DFT results

TaV2W3 [Amm2]; DFT (PBEsol) (remark: without LO-TO splitting); highest zone-center phonon frequency 273 cm⁻¹